Relaxed structures from a DFT study of CH3CH(CH3)NCHCH adsorbed on Ni/Si-terminated NiSi(010) (axes b < a < c)

They can include metastable forms and reference structures, such as a clean host or a free molecule. Learned potentials proposed many of the starting structures, and made any amorphous part.

A slab (C5H9NNi40Si40), relaxed in rev-vdW-DF2 with the first 32 atoms held:
95
Lattice="11.2008 0 0 -5.6004 10.3126 0 0 0 25" pbc="T T F"
Ni 1.742 0.04 6
Ni 7.342 0.04 6
Si -0.473 0.931 6
Si 5.128 0.931 6
Ni 1.058 2.618 6
Ni 6.659 2.618 6
Si 3.273 3.509 6
Si 8.873 3.509 6
Ni 1.742 5.196 6
Ni 7.343 5.196 6
Si -0.473 6.087 6
Si 5.128 6.087 6
Ni 1.058 7.774 6
Ni 6.659 7.774 6
Si -2.328 8.666 6
Si 3.273 8.666 6
Si 2.328 1.647 7.682
Si 7.928 1.647 7.682
Ni -1.058 2.538 7.682
Ni 4.542 2.538 7.682
Si 0.473 4.225 7.682
Si 6.073 4.225 7.682
Ni -1.742 5.117 7.682
Ni 3.858 5.117 7.682
Si -3.273 6.803 7.682
Si 2.328 6.803 7.682
Ni -1.058 7.695 7.682
Ni 4.542 7.695 7.682
Si 0.473 9.382 7.682
Si 6.073 9.382 7.682
Ni -1.742 10.273 7.682
Ni 3.858 10.273 7.682
Si 5.153 0.943 9.339
Ni 1.039 2.63 9.344
Si 3.238 3.514 9.326
Si 5.136 6.104 9.332
Ni 1.046 7.78 9.341
Ni 6.659 7.784 9.344
Si -2.34 8.68 9.342
Si 3.258 8.68 9.344
Ni 1.732 0.056 9.386
Ni 7.358 0.056 9.357
Si -0.479 0.935 9.359
Ni 6.679 2.636 9.393
Si 8.893 3.518 9.367
Ni 1.727 5.201 9.37
Ni 7.359 5.197 9.361
Si -0.47 6.06 9.367
Si 2.336 1.694 11.044
Ni 4.511 2.555 10.979
Si 5.998 4.268 10.99
Ni 3.839 5.143 10.978
Si -3.233 6.783 11.014
Si 2.311 6.819 11.03
Ni -1.056 7.688 10.988
Ni 4.503 7.697 11.005
Si 0.459 9.378 11.017
Si 6.039 9.351 11.03
Ni -1.714 10.289 10.994
Si 7.963 1.634 11.062
Ni -1.063 2.529 11.075
Si 0.519 4.158 11.11
Ni -1.697 5.093 11.11
Ni 3.881 10.277 11.081
Ni 1.796 0.027 12.443
Ni 6.61 2.686 12.472
Ni 7.268 5.244 12.519
Ni 6.666 7.772 12.534
Ni 7.321 0.066 12.569
Si 5.207 0.924 12.624
Ni 1.784 5.257 12.605
Si -0.348 6.1 12.639
Ni 1.055 7.837 12.586
Si -2.386 8.609 12.636
Si -0.325 0.931 12.65
Ni 1.165 2.644 12.736
Si 3.262 3.525 12.673
Si 8.755 3.505 12.689
Si 5.129 6.078 12.685
Si 3.186 8.636 12.676
C -0.141 1.708 14.322
N -1.859 3.473 14.402
H 7.993 5.037 14.626
C -0.875 2.73 14.925
H 0.541 1.201 15.013
C 8.588 4.389 15.312
H 6.94 2.992 15.528
H -0.97 5.811 15.479
H -0.637 2.956 15.971
C -1.707 5.308 16.125
C 7.603 3.597 16.166
H -2.322 6.081 16.608
H 6.982 4.281 16.763
H 8.136 2.922 16.854
H -1.168 4.771 16.919

A slab (C5H9NNi40Si40), relaxed in rev-vdW-DF2 with the first 32 atoms held:
95
Lattice="11.2008 0 0 -5.6004 10.3126 0 0 0 25" pbc="T T F"
Ni 1.742 0.04 6
Ni 7.342 0.04 6
Si -0.473 0.931 6
Si 5.128 0.931 6
Ni 1.058 2.618 6
Ni 6.659 2.618 6
Si 3.273 3.509 6
Si 8.873 3.509 6
Ni 1.742 5.196 6
Ni 7.343 5.196 6
Si -0.473 6.087 6
Si 5.128 6.087 6
Ni 1.058 7.774 6
Ni 6.659 7.774 6
Si -2.328 8.666 6
Si 3.273 8.666 6
Si 2.328 1.647 7.682
Si 7.928 1.647 7.682
Ni -1.058 2.538 7.682
Ni 4.542 2.538 7.682
Si 0.473 4.225 7.682
Si 6.073 4.225 7.682
Ni -1.742 5.117 7.682
Ni 3.858 5.117 7.682
Si -3.273 6.803 7.682
Si 2.328 6.803 7.682
Ni -1.058 7.695 7.682
Ni 4.542 7.695 7.682
Si 0.473 9.382 7.682
Si 6.073 9.382 7.682
Ni -1.742 10.273 7.682
Ni 3.858 10.273 7.682
Si 5.168 0.93 9.326
Si 3.23 3.521 9.311
Ni 1.722 5.212 9.35
Si 5.153 6.114 9.32
Ni 1.041 7.779 9.34
Si -2.339 8.665 9.345
Si 3.26 8.674 9.346
Ni 1.728 0.045 9.387
Ni 7.357 0.051 9.363
Si -0.48 0.945 9.364
Ni 1.036 2.631 9.357
Ni 6.691 2.632 9.385
Si 8.908 3.512 9.385
Ni 7.371 5.199 9.357
Si -0.49 6.072 9.374
Ni 6.662 7.796 9.358
Ni 4.53 2.55 10.921
Ni 3.85 5.145 10.934
Si 2.386 1.67 10.993
Si 6.01 4.27 10.973
Si -3.247 6.783 11.029
Si 2.315 6.813 11.019
Ni -1.069 7.681 11.023
Ni 4.508 7.697 11.012
Si 0.451 9.362 11.021
Ni -1.716 10.267 10.977
Si 7.966 1.642 11.073
Ni -1.066 2.534 11.128
Si 0.481 4.209 11.066
Ni -1.71 5.097 11.134
Si 6.028 9.38 11.065
Ni 3.882 10.277 11.055
Ni 1.786 0.085 12.475
Ni 6.573 2.686 12.464
Ni 7.269 5.23 12.528
Ni 6.645 7.774 12.541
Ni 7.301 0.066 12.552
Si 5.173 0.924 12.62
Ni 1.204 2.678 12.559
Ni 1.804 5.228 12.57
Ni 1.057 7.815 12.586
Si -2.423 8.633 12.643
Si 3.166 8.646 12.641
Si -0.344 0.988 12.718
Si 3.336 3.523 12.661
Si 8.745 3.477 12.741
Si 5.126 6.048 12.673
Si -0.341 6.076 12.68
C 10.351 1.122 14.48
N 9.121 3.258 14.474
H 8.093 5.052 14.673
C 9.718 2.187 15.071
H 10.747 0.373 15.174
C 8.499 4.279 15.366
H 6.588 3.251 15.45
H -0.839 5.365 15.645
C 7.315 3.706 16.142
H 9.656 2.198 16.165
C -1.664 4.963 16.252
H 6.808 4.507 16.7
H -2.131 5.794 16.799
H 7.635 2.94 16.863
H -1.24 4.267 16.991

A slab (C5H9NNi40Si40), relaxed in rev-vdW-DF2 with the first 32 atoms held:
95
Lattice="11.2008 0 0 -5.6004 10.3126 0 0 0 25" pbc="T T F"
Ni 1.742 0.04 6
Ni 7.342 0.04 6
Si -0.473 0.931 6
Si 5.128 0.931 6
Ni 1.058 2.618 6
Ni 6.659 2.618 6
Si 3.273 3.509 6
Si 8.873 3.509 6
Ni 1.742 5.196 6
Ni 7.343 5.196 6
Si -0.473 6.087 6
Si 5.128 6.087 6
Ni 1.058 7.774 6
Ni 6.659 7.774 6
Si -2.328 8.666 6
Si 3.273 8.666 6
Si 2.328 1.647 7.682
Si 7.928 1.647 7.682
Ni -1.058 2.538 7.682
Ni 4.542 2.538 7.682
Si 0.473 4.225 7.682
Si 6.073 4.225 7.682
Ni -1.742 5.117 7.682
Ni 3.858 5.117 7.682
Si -3.273 6.803 7.682
Si 2.328 6.803 7.682
Ni -1.058 7.695 7.682
Ni 4.542 7.695 7.682
Si 0.473 9.382 7.682
Si 6.073 9.382 7.682
Ni -1.742 10.273 7.682
Ni 3.858 10.273 7.682
Ni 7.323 0.056 9.35
Si -0.447 0.957 9.32
Ni 6.642 2.623 9.34
Si 3.261 3.509 9.345
Si 8.861 3.518 9.346
Si 5.168 6.086 9.326
Si 3.23 8.677 9.311
Ni 1.771 0.043 9.357
Si 5.11 0.916 9.374
Ni 1.061 2.639 9.358
Ni 1.728 5.201 9.387
Ni 7.357 5.207 9.363
Si -0.48 6.101 9.364
Ni 1.036 7.788 9.357
Ni 6.691 7.788 9.385
Si -2.294 8.669 9.385
Ni 4.53 7.706 10.922
Ni 3.85 10.302 10.934
Si 2.353 1.627 11.029
Si 7.916 1.657 11.019
Ni -1.093 2.541 11.012
Ni 4.531 2.525 11.023
Si 6.051 4.206 11.021
Ni 3.885 5.111 10.978
Si 2.386 6.826 10.993
Si 6.01 9.426 10.972
Si 0.428 4.224 11.065
Ni -1.718 5.121 11.054
Si -3.235 6.798 11.073
Ni -1.066 7.69 11.128
Si 0.48 9.366 11.066
Ni -1.71 10.253 11.133
Ni 1.668 0.074 12.527
Ni 1.044 2.618 12.54
Ni 1.784 5.242 12.476
Ni 6.574 7.843 12.464
Ni 7.404 0.072 12.569
Ni 6.658 2.659 12.586
Si 3.177 3.477 12.643
Si 8.767 3.489 12.641
Ni 7.301 5.222 12.553
Si 5.174 6.081 12.621
Ni 1.203 7.834 12.559
Si -0.474 0.892 12.673
Si 5.26 0.92 12.678
Si -0.346 6.144 12.718
Si -2.456 8.634 12.739
Si 3.335 8.679 12.661
C -0.854 6.279 14.48
N -2.078 8.419 14.472
H -3.094 10.219 14.669
C -1.484 7.346 15.07
H -0.46 5.529 15.174
C -2.692 9.445 15.363
H 6.593 8.429 15.456
H 4.779 0.209 15.633
C -3.877 8.883 16.143
H -1.546 7.357 16.165
C -1.647 10.125 16.243
H -4.378 9.689 16.699
H 3.494 0.649 16.79
H -3.559 8.117 16.867
H -1.224 9.429 16.984

A slab (C5H9NNi40Si40), relaxed in rev-vdW-DF2 with the first 32 atoms held:
95
Lattice="11.2008 0 0 -5.6004 10.3126 0 0 0 25" pbc="T T F"
Ni 1.742 0.04 6
Ni 7.342 0.04 6
Si -0.473 0.931 6
Si 5.128 0.931 6
Ni 1.058 2.618 6
Ni 6.659 2.618 6
Si 3.273 3.509 6
Si 8.873 3.509 6
Ni 1.742 5.196 6
Ni 7.343 5.196 6
Si -0.473 6.087 6
Si 5.128 6.087 6
Ni 1.058 7.774 6
Ni 6.659 7.774 6
Si -2.328 8.666 6
Si 3.273 8.666 6
Si 2.328 1.647 7.682
Si 7.928 1.647 7.682
Ni -1.058 2.538 7.682
Ni 4.542 2.538 7.682
Si 0.473 4.225 7.682
Si 6.073 4.225 7.682
Ni -1.742 5.117 7.682
Ni 3.858 5.117 7.682
Si -3.273 6.803 7.682
Si 2.328 6.803 7.682
Ni -1.058 7.695 7.682
Ni 4.542 7.695 7.682
Si 0.473 9.382 7.682
Si 6.073 9.382 7.682
Ni -1.742 10.273 7.682
Ni 3.858 10.273 7.682
Si -0.441 0.944 9.335
Ni 6.637 2.633 9.347
Si 8.837 3.512 9.32
Si -0.453 6.099 9.325
Ni 6.639 7.776 9.34
Si -2.354 8.682 9.334
Si 3.266 8.672 9.348
Ni 1.756 0.06 9.362
Ni 7.335 0.057 9.38
Si 5.115 0.948 9.361
Ni 1.082 2.64 9.391
Si 3.302 3.519 9.378
Ni 1.764 5.194 9.354
Ni 7.325 5.2 9.365
Si 5.12 6.054 9.376
Ni 1.066 7.781 9.354
Si 7.946 1.7 11.035
Ni -1.081 2.557 10.97
Si 0.41 4.27 10.996
Ni -1.757 5.138 10.954
Si -3.287 6.815 11.022
Si 2.369 6.756 11.024
Ni -1.102 7.7 10.978
Ni 4.548 7.673 11.007
Si 0.425 9.363 11.008
Si 6.058 9.369 11.019
Ni 3.89 10.289 10.983
Si 2.355 1.65 11.071
Ni 4.527 2.542 11.109
Si 6.131 4.161 11.114
Ni 3.911 5.08 11.146
Ni -1.73 10.286 11.072
Ni 7.397 0.029 12.417
Ni 1.003 2.69 12.493
Ni 1.045 7.777 12.497
Ni 1.722 0.065 12.563
Si -0.394 0.919 12.618
Si 5.283 0.923 12.626
Ni 1.649 5.238 12.557
Ni 7.417 5.254 12.609
Ni 6.669 7.831 12.588
Si 3.199 8.616 12.611
Ni 6.772 2.643 12.729
Si 8.879 3.513 12.672
Si -0.507 6.092 12.666
Si 5.287 6.084 12.657
Si -2.405 8.635 12.666
Si 3.145 3.502 12.763
C 5.504 1.673 14.301
N 3.708 3.375 14.504
H 1.98 5.723 14.505
C 4.747 2.643 14.949
H 6.213 1.172 14.968
H 0.933 3.386 15.017
H 3.634 6.069 15.097
C 2.699 5.539 15.335
C 2.927 4.058 15.587
C 1.625 3.309 15.873
H 5 2.83 16.003
H 1.816 2.243 16.062
H 2.244 6.002 16.224
H 3.564 3.979 16.485
H 1.127 3.743 16.753

A slab (C5H9NNi40Si40), relaxed in rev-vdW-DF2 with the first 32 atoms held:
95
Lattice="11.2008 0 0 -5.6004 10.3126 0 0 0 25" pbc="T T F"
Ni 1.742 0.04 6
Ni 7.342 0.04 6
Si -0.473 0.931 6
Si 5.128 0.931 6
Ni 1.058 2.618 6
Ni 6.659 2.618 6
Si 3.273 3.509 6
Si 8.873 3.509 6
Ni 1.742 5.196 6
Ni 7.343 5.196 6
Si -0.473 6.087 6
Si 5.128 6.087 6
Ni 1.058 7.774 6
Ni 6.659 7.774 6
Si -2.328 8.666 6
Si 3.273 8.666 6
Si 2.328 1.647 7.682
Si 7.928 1.647 7.682
Ni -1.058 2.538 7.682
Ni 4.542 2.538 7.682
Si 0.473 4.225 7.682
Si 6.073 4.225 7.682
Ni -1.742 5.117 7.682
Ni 3.858 5.117 7.682
Si -3.273 6.803 7.682
Si 2.328 6.803 7.682
Ni -1.058 7.695 7.682
Ni 4.542 7.695 7.682
Si 0.473 9.382 7.682
Si 6.073 9.382 7.682
Ni -1.742 10.273 7.682
Ni 3.858 10.273 7.682
Si 5.169 0.948 9.309
Ni 6.68 2.638 9.341
Si 3.25 3.53 9.321
Ni 7.364 5.196 9.336
Si -0.453 6.086 9.343
Si -2.368 8.665 9.327
Ni 7.366 0.049 9.363
Ni 1.71 0.051 9.38
Si -0.504 0.933 9.384
Ni 1.032 2.623 9.355
Si 8.896 3.492 9.375
Ni 1.746 5.213 9.354
Si 5.141 6.105 9.351
Ni 1.078 7.784 9.39
Ni 6.646 7.794 9.377
Si 3.291 8.679 9.374
Ni 4.541 2.561 10.938
Ni -1.741 10.293 10.92
Si 2.37 1.685 10.986
Si 0.45 4.202 11.022
Si 6.087 4.224 11.011
Ni -1.723 5.098 11.017
Ni 3.895 5.116 11.013
Si -3.241 6.776 11.018
Ni -1.081 7.686 10.973
Si 0.396 9.41 10.98
Si 7.933 1.651 11.053
Ni -1.081 2.512 11.134
Si 2.378 6.795 11.061
Ni 4.522 7.708 11.085
Si 6.038 9.407 11.093
Ni 3.871 10.273 11.13
Ni 1.824 0.118 12.509
Ni 7.198 0.109 12.517
Ni 1.124 2.661 12.537
Ni 1.752 5.195 12.539
Ni 1.013 7.828 12.461
Ni 6.712 7.801 12.534
Ni 6.607 2.651 12.565
Ni 7.364 5.216 12.576
Si -0.38 6.059 12.631
Si 5.265 6.061 12.611
Si -2.371 8.664 12.618
Si 5.067 0.948 12.659
Si 3.266 3.466 12.679
Si 8.766 3.475 12.711
Si 3.123 8.739 12.72
Si -0.368 0.921 12.79
N 3.649 8.688 14.427
C 10.385 0.559 14.539
H 2.888 6.762 14.548
C 4.202 9.759 15.081
H -0.451 1.291 15.267
C 3.161 7.557 15.269
H 1.114 8.285 15.34
H 5.172 6.786 15.604
C 1.895 7.938 16.035
C 4.258 7.001 16.177
H 4.16 9.685 16.173
H 3.91 6.063 16.635
H 1.507 7.068 16.585
H 2.093 8.742 16.761
H 4.513 7.695 16.991
